Calculated properties

r2SCAN on HSE06 geometries gives the oxygen vacancy neighboring a substitutional tin impurity at the hafnium site in baddeleyite-type HfO₂ (charge -1, spin 1/2, on the O site with 3 Hf at a mean 2.08 Å, about C1 symmetry, nucleus: O with 3 Hf at 2.07 to 2.18 Å, 2.53 Å from the atom with the most spin) (remark: in a test radical the isotropic part was over 25% off the all-electron value) an isotropic hyperfine interaction with the oxygen-17 nucleus of -30.9 MHz and an anisotropic ¹⁷O hyperfine coupling constant b (A∥ = a + 2b) of -2.70 MHz.
HSE06 hybrid DFT predicts that an oxygen interstitial neighboring a substitutional aluminum impurity at the gallium site in monoclinic Ga₂O₃ (charge +1, spin 1/2, on the Ga site with 6 O at a mean 2.00 Å, about C1 symmetry, nucleus: O with 1 O at 1.31 Å and 2 Ga at 2.06 Å, part of the defect, 1.31 Å from the atom with the most spin) has an isotropic hyperfine interaction with the oxygen-17 nucleus of -43.1 MHz, an anisotropic ¹⁷O hyperfine coupling constant b (A∥ = a + 2b) of -75.6 MHz, a ¹⁷O quadrupole coupling constant of -13.2 MHz, an asymmetry parameter η of 0.68, a ∫(ρ↑ − ρ↓) dV over the atom's Voronoi cell of 0.411 electrons and a net s-electron spin within the atom's projector augmented-wave sphere of 0.008 electrons.